First-principles data

- La₃CuGeSe₇ in P6₃, hexagonal, geometry optimized at the r²SCAN+rVV10 level: G0W0 and the Wannier-Mott model, for the lowest exciton, which may be dark or indirect (remark: with the binding by the Wannier–Mott model) computed optical band gap energy 2.30 eV; vs lab value: band gap 2.0 eV (hexagonal, approximate value)